- C2HfSc2 (space group R-3m): r²SCAN Bader volume averaged over Sc sites 17.2 Å3, Bader volume averaged over Hf sites 11.4 Å3, Bader volume averaged over C sites 16.8 Å3